crystal, symmetry, theory, result
Mg2Co3Cu, R-3m, r2SCAN, free-carrier plasma energy without interband screening 6.05 eV; lowest principal unscreened plasma frequency 5.63 eV; lowest-energy plasmon 12.33 eV; Q_LSP (−ε′/ε″) at 633 nm 0.54; solar absorptance of an opaque sample 32 %; VLT (10 nm film) 29 %
Y3SbTe2, Immm, r²SCAN+rVV10, free-carrier plasma energy without interband screening 4.76 eV; lowest principal unscreened plasma frequency 4.40 eV; lowest-energy plasmon 1.60 eV; width of the transparent window on the high-energy side of the plasmon 0.00 eV; solar absorptance of an opaque sample 54 %; VLT (10 nm film) 64 %
Y2Rh12Si7, P-3, r2SCAN, free-carrier plasma energy without interband screening 2.50 eV; lowest principal unscreened plasma frequency 2.25 eV; lowest-energy plasmon 19.06 eV; Q_LSP (−ε′/ε″) at 633 nm 0.11; solar absorptance of an opaque sample 41 %; VLT (10 nm film) 22 %
tetragonal Sn2Au2Ba, No. 129, r2SCAN, free-carrier plasma energy without interband screening 4.97 eV; lowest principal unscreened plasma frequency 3.62 eV; lowest-energy plasmon 11.09 eV; Q_LSP (−ε′/ε″) at 633 nm 0.33; solar absorptance of an opaque sample 39 %; VLT (10 nm film) 34 %
tetragonal AlAuPt2, No. 123, r2SCAN, free-carrier plasma energy without interband screening 2.63 eV; lowest principal unscreened plasma frequency 2.51 eV; lowest-energy plasmon 16.68 eV; Q_LSP (−ε′/ε″) at 633 nm 0.24; solar absorptance of an opaque sample 39 %; VLT (10 nm film) 16 %
tetragonal Zn2IrSc, No. 139, r2SCAN, free-carrier plasma energy without interband screening 5.53 eV; lowest principal unscreened plasma frequency 4.59 eV; lowest-energy plasmon 6.28 eV; solar absorptance of an opaque sample 48 %; VLT (10 nm film) 22 %; spectral extent of optical hyperbolicity 0.07 eV
monoclinic AuCu4, No. 12, r2SCAN, free-carrier plasma energy without interband screening 7.89 eV; lowest principal unscreened plasma frequency 7.21 eV; Q_LSP (−ε′/ε″) at 633 nm 1.1; solar absorptance of an opaque sample 21 %; VLT (10 nm film) 39 %; spectral extent of optical hyperbolicity 0.00 eV
La3SbN, P63/mmc, r²SCAN+rVV10, free-carrier plasma energy without interband screening 3.02 eV; lowest principal unscreened plasma frequency 2.94 eV; lowest-energy plasmon 12.47 eV; solar absorptance of an opaque sample 53 %; VLT (10 nm film) 54 %; spectral extent of optical hyperbolicity 0.00 eV
monoclinic RhRu5Ta4, No. 12, r2SCAN, free-carrier plasma energy without interband screening 3.16 eV; lowest principal unscreened plasma frequency 2.17 eV; solar absorptance of an opaque sample 43 %; VLT (10 nm film) 12 %; spectral extent of optical hyperbolicity 0.00 eV; average imaginary part of the interband relative permittivity (800–2500 nm) 34
hexagonal TlZnGd, No. 194, r2SCAN, free-carrier plasma energy without interband screening 4.04 eV; lowest principal unscreened plasma frequency 3.47 eV; lowest-energy plasmon 11.88 eV; solar absorptance of an opaque sample 45 %; VLT (10 nm film) 23 %; spectral extent of optical hyperbolicity 0.00 eV
Ca2Ni3Sn, R-3m, r2SCAN, free-carrier plasma energy without interband screening 4.08 eV; lowest principal unscreened plasma frequency 3.32 eV; lowest-energy plasmon 13.04 eV; Q_LSP (−ε′/ε″) at 633 nm 0.62; solar absorptance of an opaque sample 37 %; VLT (10 nm film) 42 %
Nb4MoSi3, I4/mcm, r2SCAN, free-carrier plasma energy without interband screening 3.10 eV; lowest principal unscreened plasma frequency 2.72 eV; lowest-energy plasmon 20.67 eV; solar absorptance of an opaque sample 41 %; VLT (10 nm film) 19 %; spectral extent of optical hyperbolicity 0.00 eV
Ta3NiB7, Cmcm, r2SCAN, free-carrier plasma energy without interband screening 3.99 eV; lowest principal unscreened plasma frequency 3.65 eV; lowest-energy plasmon 23.76 eV; solar absorptance of an opaque sample 40 %; VLT (10 nm film) 18 %; spectral extent of optical hyperbolicity 0.00 eV
tetragonal CrMoW2, No. 123, r2SCAN, free-carrier plasma energy without interband screening 5.72 eV; lowest-energy plasmon 15.82 eV; solar absorptance of an opaque sample 36 %; VLT (10 nm film) 15 %; spectral extent of optical hyperbolicity 0.00 eV; average imaginary part of the interband relative permittivity (800–2500 nm) 59
orthorhombic Ga3YSr, No. 63, r2SCAN, free-carrier plasma energy without interband screening 2.40 eV; lowest principal unscreened plasma frequency 1.79 eV; lowest-energy plasmon 12.62 eV; Q_LSP (−ε′/ε″) at 633 nm 0.00; solar absorptance of an opaque sample 52 %; VLT (10 nm film) 35 %
trigonal RuNbTa, No. 156, r2SCAN, free-carrier plasma energy without interband screening 4.83 eV; lowest principal unscreened plasma frequency 4.70 eV; lowest-energy plasmon 15.60 eV; solar absorptance of an opaque sample 36 %; VLT (10 nm film) 9 %; spectral extent of optical hyperbolicity 0.00 eV